DFT results

crystal  system  functional  remark  result
H-covered AlN(0001)-2×2 with N adatoms  neutral As atom on N's site, 1.00 nm² cell  HSE06-D3(BJ)//r²SCAN+rVV10  r2SCAN+rVV10 missed its lab check; includes a rearrangement of the surface  segregation energy from the sixth atomic layer to an adatom's place (negative if favourable) -4.16 eV; segregation energy from the sixth atomic layer to the second atomic layer (negative if favourable) -4.78 eV; segregation energy from the sixth atomic layer to the fourth atomic layer (negative if favourable) -0.42 eV
2×2 adatom structure of clean Ge(111)  neutral N atom on Ge's site, 1.66 nm² cell  RPBE//r²SCAN+rVV10  r2SCAN+rVV10 missed its lab check; includes a rearrangement of the surface; may include the trapping of the dopant's carrier  segregation energy from the sixth atomic layer to an adatom site, negative if favourable 0.26 eV; segregation energy L6 → L1 (under adatom), negative = favourable -0.57 eV; E(layer 2) − E(layer 6) -0.65 eV